DFT results

formula & case & theory & ¹⁷O NQCC [MHz] & N↑ − N↓ in the atom's Voronoi cell [electrons] \\
\hline
baddeleyite-type hafnium dioxide & Lu_Hf–Ti_Hf pair, charge +1, spin 1, about C1 symmetry, nucleus: O with 3 Hf at 2.03 to 2.16 Å, 4.04 Å from the atom with the most spin & r2SCAN on HSE06 geometries & -1.58 & 0.092 \\